First-principles data

rev-vdW-DF2//PBE0-D3(BJ) predicts that the gas-phase reaction Al(CH3)2Cp → Al(CH3) + cyclo[CH(CH3)CHCHCHCH] (remark: the same calculation in ωB97M-V missed its lab check on main-group barriers) has an activation enthalpy of an individual reaction step at 298 K of 279.9 kJ/mol.
ωB97M-V//ωB97X-D3(BJ) predicts that the gas-phase conversion of MoOCl3 to MoO(N(CH3)2)Cl2 by SiH3N(CH3)2 with SiH3Cl as the byproduct (remark: not checked against measurements) has an enthalpy barrier at 298 K with respect to the free reactants on the doublet potential energy surface of -31.1 kJ/mol.
ωB97M-V//ωB97X-D3(BJ) gives the gas-phase reaction HCl + Si(OH)3(Si(OH)3) → SiH(OH)3 + SiCl(OH)3 (second reactant: a molecular model of an oxygen vacancy, which is an Si-Si bond; surface modeled: silica) (remark: not checked against measurements) an activation enthalpy ΔH‡ at 298 K for the singlet pathway from isolated reactants of 81.2 kJ/mol.
PW6B95-D3(BJ)//ωB97X-D3(BJ) gives the gas-phase conversion of TaI5 to Ta(CH3O)I4 via protonolysis by CH3OH with release of HI (remark: the same calculation in ωB97M-V missed its lab check on activation energies) an activation enthalpy ΔH‡ at 298 K for the singlet pathway from isolated reactants of -3.5 kJ/mol.